We ran SevenNet-l3i5+D3(BJ) (machine-learned potential) on TiGe2O6 (space group C2) (remark: doubtful: the cell and its end members may not have kept one structure) and found that its energy of mixing ΔE_mix (reference states: TiO2 and GeO2, both in space group P3221) is -4.712 meV/atom.
We ran SCAN on Ti2GeO6 (space group C2) (remark: doubtful: it includes the strain energy of another functional's geometry) and found that its energy of mixing ΔE_mix (reference states: TiO2 and GeO2, both in space group P3221) is -0.424 meV/atom.